We ran r²SCAN on a (010)-oriented surface of CuZr in #63 and found that its E_surf is 1.64 J/m^2. When a (210)-oriented surface of BeCd3Te4 in #31 is calculated with r2SCAN+rVV10, the E_surf is 0.36 J/m^2. We ran HSE06 on O9Ti3V2 in #15 and found that its maximum on-site magnetic moment is 1.45 μB, its magnetic polarization J is 0.00 T and its energy advantage of parallel spin alignment over the best alternative arrangement is -5 meV per magnetic atom. We ran r²SCAN on Fe9Te8 in P4mm (remark: the magnetic order is undecided) and found that its total magnetic moment per atom is 0.00 μB per atom. When GaMg2NaTe4 in #12 is calculated with r2SCAN+rVV10, the incompressibility is 21 GPa. We ran r²SCAN on a (0001)-oriented surface of Al3Ca in #166 and found that its E_surf is 0.91 J/m^2. We ran LDA on C5Sn3Ta3V4 in #160 (compare: mixture) and found that its LDA-calculated energy gap is 0.00 eV. When pyrochlore yttrium dititanate is calculated with HSE06, the calculated smallest direct band-gap energy Eg,dir is 4.51 eV.